When Pa₈MgS₁₇ (C2/m, No. 12) is calculated with r²SCAN, the total spin moment (SOC included) is 7.22 μB per formula unit. We ran r2SCAN+rVV10 on U₃Na₂Se₈ (C2/m, No. 12) and found that its total spin moment (SOC included) is 1.86 μB per formula unit. When Au₆Zr₅Sc (Cm, No. 8) is calculated with r²SCAN, the total spin moment (SOC included) is 1.26 μB per formula unit. When Ti₄MgTe₈ (R3̄m, No. 166) is calculated with r2SCAN+rVV10, the total spin moment (SOC included) is 2.17 μB per formula unit. When Sn₃Cu₃S₈ (R3̄m, No. 166) is calculated with r²SCAN, the total spin moment (SOC included) is 1.00 μB per formula unit. When Np₃LiK₂S₈ (P1, No. 1) is calculated with r2SCAN+rVV10, the total spin moment (SOC included) is 7.62 μB per formula unit. We ran r²SCAN on PbIr₂Y₅ (I4/mcm, No. 140) and found that its total spin moment (SOC included) is 0.47 μB per formula unit. We ran r²SCAN on Pd₃SbO₈ (R3̄m, No. 166) and found that its total spin moment (SOC included) is 0.70 μB per formula unit. We ran r²SCAN on ThNaK₂F₈ (Pmmm, No. 47) and found that its total spin moment (SOC included) is 1.00 μB per formula unit. We ran r²SCAN on Hf₂₇P₁₆ (Immm, No. 71) and found that its total spin moment (SOC included) is 0.75 μB per formula unit. We ran r²SCAN on Rh₄La₂CaSb₃ (P4̄m2, No. 115) and found that its total spin moment (SOC included) is 0.47 μB per formula unit. We ran r²SCAN on La₁₀Ge₃Sb₃ (P6̄2m, No. 189) and found that its total spin moment (SOC included) is 6.41 μB per formula unit. When In₂La₅Sb (I4/mcm, No. 140) is calculated with r²SCAN, the total spin moment (SOC included) is 0.12 μB per formula unit. When Ru₆Ta₅Mg (Immm, No. 71) is calculated with r²SCAN, the total spin moment (SOC included) is 0.51 μB per formula unit. When Sn₆V₆Hf (P6/mmm, No. 191) is calculated with r²SCAN, the total spin moment (SOC included) is 0.74 μB per formula unit. We ran r²SCAN on AmNaPO₄ (P3m1, No. 156) and found that its total spin moment (SOC included) is 6.87 μB per formula unit. When In₂IrMg₃La₃ (P6̄2m, No. 189) is calculated with r²SCAN, the total spin moment (SOC included) is 0.71 μB per formula unit. When Ni3Au4 (I4/mmm) is calculated with r²SCAN, the total spin moment (SOC included) is 1.33 μB per formula unit. We ran r²SCAN on HfMgSc₆ (P4/mmm, No. 123) and found that its total spin moment (SOC included) is 1.38 μB per formula unit. We ran r²SCAN on Rh9PdPt2 (P4/mmm) and found that its total spin moment (SOC included) is 0.15 μB per formula unit. We ran r²SCAN on IrNi (Cm, No. 8) and found that its total spin moment (SOC included) is 1.03 μB per formula unit. When Ti₁₂Bi₁₅SrO₄₈ (P1, No. 1) is calculated with r²SCAN, the total spin moment (SOC included) is 1.00 μB per formula unit. We ran r²SCAN on AuPtBa₆ (P3̄1c, No. 163) and found that its total spin moment (SOC included) is 0.51 μB per formula unit. We ran r2SCAN+rVV10 on BiBa₇Se₅ (Cmcm, No. 63) and found that its total spin moment (SOC included) is 0.94 μB per formula unit.